Calculated properties

Formula	Space group	Case	Theory	Remark	Density of states within about 0.4 eV of the Fermi energy [states/eV per atom]
ScAgSn	P31m	In substituting for Sn (next to 6 Ag and 3 Sc), 1 in 9	r2SCAN+SOC	-	0.292
CdMg4SeTe4	R-3m	-	optB86b-vdW	-	0.140
Co3Ni2Si10	C2/m	Al substituting for Si (next to 2 Co and 2 Ni), 10% Al	DFT-PBEsol	-	0.289
rock-salt SnP	-	point defect Bi$_\text{Sn}$, substitution level 1/16	DFT-PBEsol	-	0.331
Hf$_{2}$Zr$_{2}$CN$_{3}$	R-3m, #166	point defect Sn$_\text{Zr}$, substitution level 1/8	rev-vdW-DF2	-	0.273
TaSi$_{2}$	Fddd, #70	point defect Zr$_\text{Ta}$, 12.5% Zr substitution	DFT-PBE	-	0.305
In$_{2}$GaAl$_{3}$As$_{6}$	C2/m, #12	-	DFT-PBE	-	0.359
HfTi$_{5}$N$_{6}$	P2/m, #10	neutral point defect Vac$_\text{Ti}$ (site 3 of 3), 24-atom supercell	DFT-PBEsol	-	0.352
TiMo$_{7}$	Cmmm, #65	point defect Nb$_\text{Mo}$ (site 1 of 4), 14.3% Nb substitution	DFT-r2SCAN	-	0.620
RuCoPd$_{2}$Si$_{8}$	R-3m, #166	-	DFT-PBEsol	-	0.297
Zr3MoC4	C2/m	Sc substituting for Zr (site 2 of 2), 8.33% Sc	DFT-PBE	-	0.319
Ta2CuS4	P3m1	Br substituting for S (site 3 of 4), 1 in 16	DFT-r2SCAN	doubtful	0.270